{"formula": "AuAl2", "sg": "Fm-3m", "case": "substitutional cobalt impurity at the aluminum site, chemical-potential range limited by precipitation of the pure elements or by vacancies forming spontaneously, without other compounds as competing phases", "xc": "RPBE on r2SCAN geometries", "remark": "not checked against measurements", "solution energy of Co under Au-rich conditions, relative to bulk Co [eV]": 0.90, "solution energy of Co under Al-rich conditions, relative to bulk Co [eV]": 1.52}
{"formula": "amorphous ZrF4", "case": "reaction Zr(C2H5)* + 3 F* → Zr vacancy + ZrF3(C2H5)(g) at a top Zr atom (originally bonded to 6 F), 1.39 nm² cell", "xc": "ωB97M-V//r2SCAN+rVV10", "remark": "not checked against measurements; one site of one small amorphous model", "etch product desorption energy [eV]": 3.05}
{"formula": "H interstitial near the interfaces of ZrO2 on SiO2 on Si(001)", "case": "0.4 Å into amorphous ZrO2 from interface 2, the first SiO2/ZrO2 interface, bonded to 1 O at charge +1 and to 2 Zr at charge -1", "xc": "r²SCAN", "remark": "one site in one model; includes a wider rearrangement of the stack; the H stays a proton, with its electrons on the stack's own atoms; its depth differs with its charge; the same calculation in HSE06 missed its lab check", "spacing of the (q/q−1) and (q+1/q) charge transition levels, U_eff = ε(q/q−1) − ε(q+1/q), at q = 0 [eV]": -1.86}
{"formula": "the aqueous cleavage of the Si-Ge bond of SiH(GeH3)(OH)-GeH3 (a cluster model of SiGe) by acid hydrolysis with H3O⁺", "case": "3 further explicit waters, etchant at 1 mol/L, direct path with no adduct", "xc": "ωB97M-V/C-PCM//B3LYP-D4", "remark": "this method missed its lab check; in ωB97M-V/SMD it lies below a neighboring minimum, so is no barrier from that side; probably too high, as the hydronium must stay beside the bond", "free energy at 25 °C of the second activated complex (2 hydrogen transfers) relative to the sum of the individual reactant free energies [kJ/mol]": 125.4}
{"formula": "bare W(110)", "case": "band of the skeletal bend at N bonded to two C and two W (mixed with the skeletal bend at W bonded to N and 10 W; the 3rd highest in wavenumber of 3 such; one mode per cell) at the reacting site after the step SiMe3(NMe2) → SiMe3* + NMe2*, 1.1 nm² cell", "xc": "r2SCAN+rVV10", "remark": "the product may have lower forms", "share of the assigned vibration in the band [%]": 55}
{"formula": "α-Al2O3(0001) (hydroxylated, bridging OH: 15.3 nm⁻²)", "case": "band of the bend of CH bonded to two C and Ru (the 4th highest in wavenumber of 5 such; 2 modes per cell) at the reacting site after the step O-H* + Ru(EtCp)2 → O-Ru(EtCp)* + EtCpH, simulation cell of 1.4 nm²", "xc": "r2SCAN+rVV10", "remark": "not checked against measurements; the product may have lower forms", "absolute IR intensity A per cell (E-field perpendicular to the surface) [km/mol]": 21}
{"formula": "HI on EtCp-precovered Rh(111) (1.9 EtCp/nm²)", "case": "A = 1.57 nm²", "xc": "rev-vdW-DF2", "adsorbate net charge from Bader charge analysis [e]": 0.06, "work function shift upon adsorption [eV]": -0.04, "highest harmonic vibrational frequency of the adsorbate [cm^-1]": 1731}
{"formula": "amorphous oxide of Ga and Zn in the atomic ratio 1:1", "case": "O atom (bonded to 2 Ga and 1 Zn; 3.86 Å from the defect) at interstitial H (charge -1; as H on metal; nearest metals Zn at 1.7 Å, Zn at 1.8 Å, Zn at 2.3 Å, Zn at 2.4 Å and Zn at 2.7 Å)", "xc": "r²SCAN", "remark": "such values missed their lab check; a learned potential made the glass; usually not the lowest form at this charge; includes a lasting rearrangement of the glass", "C_Q (e²qQ/h) of ¹⁷O [MHz]": 5.70, "quadrupolar asymmetry parameter η_Q": 0.81}
{"formula": "zinc-blende GaAs", "sg": "F-43m", "case": "Ir on Ga's site, charge +1, spin 1/2, about C3v symmetry, nucleus: As with 4 Ga at 2.45 to 2.46 Å, 6.22 Å from the atom with the most spin, mean of 3 alike", "xc": "r2SCAN on HSE06 geometries", "remark": "sensitive to the k-mesh; the isotropic part lacks core polarization; in a test radical the isotropic part was over 25% off the all-electron value", "⁷⁵As isotropic hyperfine coupling constant a_iso [MHz]": 45.0, "axial hyperfine interaction parameter b for ⁷⁵As (where A∥ = a + 2b) [MHz]": 6.23}
{"formula": "cubic BN", "case": "substitutional copper impurity at the boron site, charge 0, spin 1, about C2v symmetry, nucleus: B with 4 N at 1.53 to 1.57 Å, 2.65 Å from the atom with the most spin, mean of 4 alike", "xc": "DD-PBE0 on HSE06 geometries", "¹¹B Fermi contact term A_iso [MHz]": -5.57, "b(¹¹B) (A∥ = a + 2b) [MHz]": 0.98, "e²qQ/h for ¹¹B [MHz]": -0.21, "spin density integrated over the atom's Voronoi cell [electrons]": -0.003}
{"formula": "V-doped 2H-WSe2 (P63/mmc, 12.5% of W sites substituted, 2.0×10²¹ cm⁻³)", "case": "layered crystal in bulk form, neutral dopant superlattice, r2SCAN+rVV10 cell parameters of the undoped host, SOC excluded", "xc": "LAK on r2SCAN+rVV10 geometries", "remark": "not checked against measurements", "projection of the CBM state onto V [%]": 18, "CBM exchange splitting ΔE_ex (minority − majority) [eV]": 0.082}
{"formula": "reconstructed bare β-Si3N4(0001)", "case": "one impact of a neutral 25 eV Ar atom, incident normally, aim point 0.1 Å from the uppermost atom, N, path passing top-level N at 0.10 Å and Si 0.6 Å below the top at 1.47 Å, slab at 0 K, at the instant the projectile feels the largest force", "xc": "r²SCAN", "remark": "not checked against measurements; one trajectory, not a mean", "potential energy with respect to the substrate at rest and the projectile at infinite separation [eV]": 9.89}
{"formula": "In-Ga-Zn oxide (amorphous, 5:1:6 metal atomic ratio)", "case": "O atom (of a hydroxyl; neighbours Zn at 2.01 Å (which has 4 O), Zn at 2.08 Å (4 O), Zn at 2.14 Å (5 O); H at 0.974 Å; 0.97 Å from the defect) at interstitial H (charge +1; as a hydroxyl; nearest metals Zn at 2.5 Å, Zn at 2.5 Å, Zn at 2.5 Å, Zn at 2.6 Å and Zn at 2.8 Å)", "xc": "LAK ΔSCF on r2SCAN geometries", "remark": "a learned potential made the glass; includes a lasting rearrangement of the glass; without the cell's charged background, about 0.2 eV higher per unit of positive charge", "O 1s core-level shift (CLS) from the mean O binding energy in the pristine film [eV]": 2.03}
{"formula": "amorphous oxide of Ga and Zn in the atomic ratio 1:5", "case": "Zn atom (bonded to 4 O at 1.94 to 2.00 Å) (the 2nd highest in coupling of 3 such), defect-free quenched configuration #7", "xc": "HSE06 on r2SCAN geometries", "remark": "such values missed their lab check; a learned potential made the glass", "⁶⁷Zn C_Q [MHz]": 9.1}
{"formula": "shorted thin-film capacitor of wurtzite-structured Al0.86Sc0.14N(0001) with N-terminated NbN(111) as top and bottom electrodes", "case": "8 cation monolayers, zigzag-chain minority-cation order, rs-NbN epitaxially strained to the film, single-domain state", "xc": "PBEsol on r2SCAN+rVV10 geometries", "remark": "the same calculation in r2SCAN+rVV10 missed its lab check; an electrode reconstructed; an interface reacted; includes any change in the interface's bonding", "electron barrier change ΔΦ_n upon polarization switching (away from the electrode minus toward it) [eV]": 0.55}
{"formula": "rhombohedral Bi2Te3", "case": "substitutional arsenic impurity at the tellurium site, Wyckoff site 6c, coordinated by 3 Bi and 2 Te at an average distance of 3.36 Å, chemical potentials set to those of the pure elements", "xc": "HSE06", "remark": "not checked against measurements", "formation energy at the VBM for charge state +1 [eV]": 1.20}
{"formula": "one Mo atom on free-standing monolayer 1T-HfSe2 with two Se vacancies, one in each face and as close as they can be", "case": "at its deepest site", "xc": "r2SCAN+rVV10", "distance from the sheet's mid-plane [Å]": 1.55, "net Bader charge of Mo [e]": -0.46, "Hirshfeld magnetic moment of Mo [Bohr magnetons]": 1.15, "total magnetic moment [Bohr magnetons]": 2, "shortest molybdenum–selenium distance [Å]": 2.53, "shortest molybdenum–hafnium distance [Å]": 2.65}
{"formula": "gas-phase conversion of Mo(CH3O)Cl3 to Mo(CH3O)2Cl2 via protonolysis by CH3OH with release of HCl", "xc": "PBE0-D3(BJ)//ωB97X-D3(BJ)", "remark": "the same calculation in ωB97M-V missed its lab check on transition metals' reaction enthalpies", "ΔH_r(T = 298 K) [kJ/mol]": 16.6}
{"formula": "BAs", "sg": "F-43m", "case": "in biaxial tension in (100), equal strains in the plane, free along its normal", "xc": "HSE06 on r2SCAN geometries", "remark": "not checked against measurements", "ideal biaxial tensile strength (estimated at the r2SCAN strain of maximum stress) [GPa]": 31.4}
{"formula": "Ru substituting for Si at the coincidence interface of C54 TiSi2(001) with Ru(0001)", "case": "most stable site, one solute atom per 0.79 nm², matched at 1:3 surface cells, rotated by 29.9°, Ru strained by 2% and 1.4%, with a the shortest axis and c the longest", "xc": "r²SCAN", "remark": "an idealized interface, with no sites tried inside the Ru", "minimum Ru-Si distance from the solute [Å]": 2.50, "minimum Ru-Ti distance from the solute [Å]": 2.50, "nearest Ru neighbour distance from the Ru solute [Å]": 2.71, "net atomic charge of the Ru solute (Bader) [e]": -0.73, "site volume of the Ru solute from Voronoi tessellation [Å^3]": 13.5}
{"formula": "gas-phase dissociative electron attachment e⁻ + Ru(CO)4(py) → Ru(CO)3(py)⁻ + CO", "case": "py: pyridine", "xc": "r2SCAN-D4//ωB97X-D3(BJ)", "remark": "not checked against measurements", "thermodynamic energy threshold E_thr at 0 K [eV]": 0.02}
{"formula": "bare zinc-blende ZnS(110)", "case": "etch step ClF3(g) → ClF2 (on 1 S and 1 Zn) + F (on 1 Zn) (ClF3 breaking its Cl-F bond), 1.22 nm² cell", "xc": "rev-vdW-DF2//r2SCAN+rVV10", "remark": "not checked against measurements", "binding energy of the reactant on the surface before reaction (negative if bound) [eV]": -1.18, "product energy with respect to the separated reactants [eV]": -1.43}
{"formula": "NbN", "sg": "P-6m2", "case": "Ti on Nb's site, rich limits set by the pure elements or spontaneous vacancies, ignoring other compounds", "xc": "optB86b-vdW on r2SCAN geometries", "remark": "not checked against measurements", "solution energy of Ti under Nb-rich conditions, relative to bulk Ti [eV]": -0.63, "solution energy of Ti under N-rich conditions, relative to bulk Ti [eV]": -3.30}
{"formula": "NbSi2", "sg": "P6222", "case": "vacancy-mediated copper diffusion, substituting for Si, as a complex with a vacant Si site", "xc": "r²SCAN", "remark": "not checked against measurements", "solute–vacancy binding energy (positive = attractive) [eV]": -0.07}